We ran r²SCAN on the (114) surface of MgCdS2 in P-4m2 (ending in MgCdS2 over MgCdS2) and found that its specific surface energy is 0.57 J/m2. We ran r²SCAN on NiZn2O4(101) in Imma (a half layer of Zn termination above Zn and 4 O) and found that its work function is 4.74 eV. We ran r2SCAN+rVV10 with HSE06 band edges on In vacancy in InGeS3 in P-31m (in the growth that favours it most) (remark: further charges may be stable) and found that its defect formation energy at mid-gap is 3.66 eV. We ran r2SCAN+rVV10 on LiRbBr2(001) in Cmcm (a half layer of Br termination above RbLiBr) and found that its perpendicular relaxation of the outermost bromine atoms away from the slab's central plane is 0.00 Å. We ran r2SCAN+rVV10 with HSE06 band edges on Se on the Cd site in Zn3CdSe4 in Amm2 (remark: further charges may be stable) and found that its no-phonon line energy for electron trapping by the defect in charge state +1 is 1.51 eV, its lattice reorganization energy λ (e⁻ capture, initial q = +1) is 0.56 eV, its average phonon energy for electron capture in charge state +1 is 20 meV, its S (Huang–Rhys, lower bound) for e⁻ capture at q = +1 is 27.9, its classical electron capture barrier for charge state +1 is 0.40 eV and its peak photon energy emitted if electron capture by the +1 charge state is radiative is 0.95 eV. We ran r²SCAN on Hf6C5(10-1) in C2/m (Hf6C5 termination above Hf6C5) and found that its work function is 3.48 eV. When N diffusing interstitially in Al5Y3O12 (garnet, 3+ charge state) is calculated with RPA+ on r2SCAN's orbitals (remark: this method missed its lab check), the three-dimensional diffusion barrier is 0.97 eV. We ran HSE06 on Mg2BaP2(0001) in P-3m1 (Mg termination above P, from the bulk band edges) and found that its valence band maximum below the vacuum level is 4.27 eV. We ran r²SCAN on ZrZnMgO4(110) in Imma (a half layer of Zn termination above MgZrO4, from the bulk band edges) and found that its electron affinity is 2.18 eV. We ran r2SCAN+rVV10 with HSE06 band edges on a S-site vacancy in Sr3Te2S in I4/mmm (in the growth that favours it most) (remark: further charges may be stable) and found that its ΔEf(q = +2) with the Fermi energy at the VBM is -3.28 eV, its ΔEf(q = +1) with the Fermi energy at the VBM is -2.07 eV and its ΔEf(q = 0) with the Fermi energy at the VBM is 0.14 eV. When CrYS3(121) in Pnma (3 S termination above S, from the bulk band edges) is calculated with HSE06, the electron affinity is 5.25 eV. When Cu2Na2Si4O11(010) in P-1 (Na termination above O and Si, from the bulk band edges) is calculated with r²SCAN, the electron affinity is 3.15 eV. We ran r²SCAN on a random alloy of Zr0.95Sn0.05O2 in P21/c and found that its E_mix is 8.3 meV/atom, its interaction parameter Ω is 0.524 eV per shared site, its crystallographic density Dx is 5.84 g/cm³ and its volume expansion relative to Vegard's rule is -0.1 %. We ran r2SCAN+rVV10 on WO2Br2 in Cc and found that its exfoliation energy per unit area is 14.1 meV/Å², its layer exfoliation energy (ΔE_exf) is 41 meV/atom and its monolayer E_vac − E_VBM is 7.16 eV. When Ca2O5S(20-1) in C2/m (2 O termination above S) is calculated with r²SCAN, the energy separation of unfilled surface states below the conduction-band bottom is 0.42 eV and the direction-averaged surface stress (tensile positive) is 0.4 N/m. We ran r2SCAN+U on the (010) surface of Y2MnCrO6 in P21/c (ending in 2 O over Y, pattern: 2 of 2 that end so, from the bulk band edges) and found that its valence band maximum below the vacuum level is 5.19 eV.